First-principles data

Crystal, Space group, Functional, Formation energy [eV/atom]
ordered MgSe0.4Te0.6, C2/m, DFT (PBE), -0.96